First-principles data

Within HSE06, a neutral vacant aluminum site in Hf2NbAl [P4/mmm, no. 123] (32-atom simulation cell, with respect to the elemental phases) (remark: doubtful: it includes the strain energy of another functional's geometry) is found to have an energy of formation of 3.01 eV.
Within LDA, Na substituting for Ca in Ca3InO [Pm-3m] (16.7% Na) is found to have a density of states N(E) averaged over approximately E_F ± 0.4 eV of 0.511 states/eV per atom.
Within GW (G0W0@r2SCAN), a palladium dopant on a germanium site in α-quartz germanium(IV) oxide [P3121, no. 152] (on 1 of 9 sublattice sites) is found to have a calculated widest DOS gap near the Fermi level E_F of 2.803 eV and a calculated energy gap between occupied and unoccupied states of 2.803 eV. When undoped GeO2 (hexagonal, quartz type, P3121) is measured, the band gap is 6.6 eV.
Within WC, the (001) surface plane of KBr3 (potassium tribromide) [P-1, no. 2] (7.0 Å thin film) (remark: doubtful: it includes the strain energy of another functional's geometry) is found to have a surface energy of 0.14 J/m^2.
Zr substituting for Ta in ScTaRuIr [F-43m] (1 in 8) was studied in HSE06, where its energy of substitution equals -1.15 eV.
The (100) surface plane of VAlO3 [P21/m, no. 11] (9.8 Å thin film) was studied in vdW-DF2 (remark: not the ground state), where its ionization potential equals 4.93 eV.
Within HSE06, Re substituting for Nb in Sr2AlNbO6 [Fm-3m] (1 in 4) (remark: doubtful: it includes the strain energy of another functional's geometry) is found to have an energy of substitution of 5.74 eV.
The (11-20) surface plane of AgRu [R-3m, no. 166] (6.8 Å thin film) was studied in r2SCAN, where its nearest-neighbor distance averaged over all atoms equals 2.593 Å, its separation of the film's two opposite outermost atomic planes equals 5.775 Å and its shortest nearest-neighbor distance equals 2.397 Å.
The (11-20) surface of CsLaTe2 [R-3m] (14.1 Å film) was studied in HSE06, where its calculated band gap equals 2.20 eV.
The (001) surface plane of Cr2ZrS4 [C2/m, no. 12] (10.8 Å thin film) was studied in HSE06, where its net magnetic moment μ equals 1.03 μB/atom.
A (10-10) film of RuZn2Si (about 10 Å thick (on the ordered crystal's own axes)) was studied in PBEsol (remark: doubtful), where its density of states N(E) averaged over approximately E_F ± 0.2 eV equals 0.435 states/eV per atom.
A neutral vacant yttrium site in Y2Pt9Ag [P4/mmm, no. 123] (calculated in a cell of 24 atoms) was studied in r2SCAN, where its density of states N(E) averaged over approximately E_F ± 0.4 eV equals 0.833 states/eV per atom.